First-principles data

Task: estimate the r²SCAN result for Al(Ti) Σ11 (332)/[1-10] symmetric tilt grain boundary, fcc Al host with Ti at the boundary (most open Al substitutional site, solute coverage 1/1.12 nm⁻²) (remark: this method missed its lab check; may depend on the cell's size).
Answer: dopant or impurity segregation energy, bulk Al substitutional site as zero (negative if trapped) 0.14 eV